compound & symmetry & case & functional & remark & result \\
\hline
Zr$_{7}$TiN$_{8}$ (zirconium titanium nitride) & P4/mmm & V$_{\mathrm{Zr}}^{×}$ defect (site 2 of 3), 32-atom host supercell & DFT-r2SCAN & - & mean outward shift of the defect site's first shell of neighbours 0.058 Å; largest shift of a host atom 0.084 Å \\
GeBiSbTe4 & - & Sn substituting for Bi in a sheet, 1 in 4 & LAK & - & computed widest gap near the Fermi level 0.720 eV; computed gap between filled and empty levels 0.000 eV \\
gamma-Ni & - & W$_{\mathrm{Ni}}$ defect, substitution level 1/27 & DFT-PBEsol & doubtful & density of states within about 0.4 eV of the Fermi level 1.454 states/eV per atom; net spin moment of the cell 11.82 μB \\
thortveitite-type In2Ge2O7 & C2/m & P substituting for In, 1 in 6 & DFT-HSE06 & - & substitution energy 2.53 eV \\
La2Ir2Ni & Immm & (100) surface, 6.4 Å film & r²SCAN+rVV10 & - & surface energy 1.58 J/m2 \\
Pb$_{2}$CdSeTe$_{2}$ & P3m1 & O$_{\mathrm{i}}^{×}$ defect, 24-atom supercell, referenced to the pure elements & DFT (LDA) & doubtful: it includes the strain energy of another functional's geometry & defect formation energy -1.51 eV \\
Gd-Hg compound GdHg & - & (110)-cut slab, ≈13-Å-thick layer & DFT-PBEsol & - & work function 3.46 eV \\
MgCd3Zn2S6 & - & (10-10) film, about 12 Å thick ({11-20} on the underlying hexagonal axes) & WC & - & ionization energy 6.17 eV \\
SrCuTiH6 & F-43m & - & DFT-r2SCAN & - & density of states within about 0.4 eV of the Fermi level 0.533 states/eV per atom; spin polarisation near the Fermi level 80.30 %; largest spin moment on one atom 0.784 μB \\
La$_{2}$LuScO$_{6}$ (lanthanum lutetium scandium oxide) & P$\bar{6}$m2 & Ti$_{\mathrm{Lu}}$ defect, substitution level 1/4 & DFT-r2SCAN & - & lattice constant a 3.773 Å; lattice constant c 12.46 Å; mean distance from the doped site to its 5 nearest neighbours 1.943 Å; change in volume per atom -1.590 % \\
HgTlCl (mercury thallium chloride) & - & (100)-cut slab, slab thickness of about 9 Å, surface indexed in the ordered cell & SCAN+rVV10 & - & ionization energy 5.48 eV \\
Pt-Ag compound Pt$_{7}$Ag$_{4}$ & C2/m & (100) face, 8.9 Å thick layer & DFT-r2SCAN & - & surface energy 1.45 J/m2 \\
W2Re2SSe7 & P1 & neutral W-on-Se antisite (site 3 of 7), 24-atom cell & DFT (LDA) & doubtful: the cells may differ in a second way, such as a distortion that only some of them made, so their differences needn't come from the stated change & density of states within about 0.4 eV of the Fermi level 0.400 states/eV per atom \\
SrAgTaS$_{4}$ (strontium silver tantalum sulfide) & P2$_{1}$/m & (001) face, 7.7 Å thick layer & WC & doubtful: it includes the strain energy of another functional's geometry & surface energy 0.34 J/m2 \\
Ag-Cu-In compound Ag$_{7}$Cu$_{2}$In$_{3}$ & Pm & Sn$_{\mathrm{In}}$ defect (12-fold site), substitution level 1/9 & vdW-DF2 & doubtful: it includes the strain energy of another functional's geometry & substitution energy -0.13 eV \\
La-Y-Rh-Cu compound LaYRhCu & F$\bar{4}$3m & - & DFT-PBEsol & - & elastic constant C44 19.50 GPa; Poisson's ratio (Hill average) 0.376; longitudinal speed of sound in a polycrystal 3.909 km/s; transverse speed of sound in a polycrystal 1.744 km/s; elastic Debye temperature 211.7 K \\